Computed values

At the HSE06 with spin-orbit coupling where it matters, at 300 K level, AlIn$_2$Mg$_3$P$_3$Se$_2$S (Pmc2$_1$) shows a hole density-of-states effective mass (HSE06) of 1.16 m₀.
At the HSE06 with spin-orbit coupling where it matters, at 300 K level, AgZn$_2$AlTe$_4$ (silver zinc aluminum telluride) (I$\bar{4}$2m) shows a hole density-of-states effective mass (HSE06) of 0.53 m₀.
At the HSE06 with spin-orbit coupling where it matters, at 300 K level, Be$_3$WN$_4$ (beryllium tungsten nitride) (P$\bar{4}$3m) shows a hole density-of-states effective mass (HSE06) of 1.79 m₀.
According to HSE06 with spin-orbit coupling where it matters, at 300 K, CdZn4Be3Se8 (P1) (carriers: holes) has a hole density-of-states effective mass (HSE06) of 0.60 m₀.
At the HSE06 with spin-orbit coupling where it matters, at 300 K level, MgCu$_2$GeSe$_4$ (I$\bar{4}$) (carriers: holes) shows a hole density-of-states effective mass (HSE06) of 1.00 m₀.
According to HSE06 with spin-orbit coupling where it matters, at 300 K, MgPH (P2$_1$/m) has a hole density-of-states effective mass (HSE06) of 1.87 m₀.
At the HSE06 with spin-orbit coupling where it matters, at 300 K level, CdAl2Te4 (I-42m) (carriers: holes) shows a hole density-of-states effective mass (HSE06) of 0.45 m₀.
At the HSE06 with spin-orbit coupling where it matters, at 300 K level, MgBeTe$_2$ (magnesium beryllium telluride) (I$\bar{4}$2d) shows a hole density-of-states effective mass (HSE06) of 0.65 m₀.
At the HSE06 with spin-orbit coupling where it matters, at 300 K level, MgBeSe$_2$ (magnesium beryllium selenide) (I$\bar{4}$2d) shows a hole density-of-states effective mass (HSE06) of 0.84 m₀.
According to HSE06 with spin-orbit coupling where it matters, at 300 K, Mg$_3$AsP (P3m1) has a hole density-of-states effective mass (HSE06) of 0.62 m₀.
According to HSE06 with spin-orbit coupling where it matters, at 300 K, ZnInGaP4H4 (I-4) has a hole density-of-states effective mass (HSE06) of 1.64 m₀.
According to HSE06 with spin-orbit coupling where it matters, at 300 K, CdCu$_2$GeSeS$_3$ (Cm) has a hole density-of-states effective mass (HSE06) of 1.06 m₀.
At the HSE06 with spin-orbit coupling where it matters, at 300 K level, ZnBeSe$_2$ (zinc beryllium selenide) (I$\bar{4}$2d) shows a hole density-of-states effective mass (HSE06) of 0.86 m₀.
At the HSE06 with spin-orbit coupling where it matters, at 300 K level, CuAlTe2 (I-42d) shows a hole density-of-states effective mass (HSE06) of 0.52 m₀.
According to HSE06 with spin-orbit coupling where it matters, at 300 K, Mg$_9$Sb$_2$AsN$_3$ (P4/mmm) has a hole density-of-states effective mass (HSE06) of 0.44 m₀.
At the HSE06 with spin-orbit coupling where it matters, at 300 K level, CaAg$_2$Sn$_2$Cl$_8$ (calcium silver tin chloride) (Pnn2) (carriers: holes) shows a hole density-of-states effective mass (HSE06) of 0.68 m₀.